Computed values

r2SCAN+rVV10 with HSE06 band edges run on platinum sulfide PtS₂ [R3̄m], Pt self-interstitial, in the growth that favours it most finished: formation energy with the Fermi level at midgap = 1.89 eV